DFT results

Formula, Symmetry, Theory, Remark, ω_max(Γ) [1/cm]
CaPt3Si, #107, GGA-PBEsol, without LO-TO splitting, 476